Calculated properties

Li2CuAl2 [R-3m]
functional: DFT-r2SCAN
Cu-3d N(EF) per eV per Cu atom: 0.039
Al-3p N(EF) per eV per Al atom: 0.26